alpha-gallium mononitride, O-vacancy pair ($\mathrm{O_{N}}$–$\mathrm{V_{N}}$), charge +1, spin 1/2, about Cs symmetry, nucleus: Ga with 3 N at 1.94 to 1.97 Å, 3.12 Å from the atom with the most spin, mean of 2 alike
functional: HSE06 hybrid DFT
nuclear quadrupole coupling constant (NQCC) of gallium-69: 35.5 MHz
quadrupolar asymmetry parameter η$_{Q}$: 0.29
net spin within the atom's Voronoi cell: 0.149 electrons
site-projected net spin of s character (PAW sphere): 0.033 electrons
spin-up minus spin-down p occupation in the atom's PAW sphere: 0.047 electrons
d-orbital spin population in the atom's PAW sphere: 0.006 electrons